DFT results

Crystal & Symmetry & Case & Theory & Remark & Surface formation energy [J/m2] \\
\hline
KInS₂ & #122 & (110) surface plane, d_slab = 10.1 Å & PBEsol & - & 0.40 \\
GaAl₃PAs₃ & #8 & (010) surface plane, d_slab = 4.0 Å & SCAN & doubtful: it includes the strain energy of another functional's geometry & 0.70 \\
TaWC & #156 & (11-20) surface plane, d_slab = 6.1 Å & r²SCAN & - & 3.66 \\
IrNiGaBi & Pmn21 & (010) surface, 10.5 Å film & PBEsol & - & 1.52 \\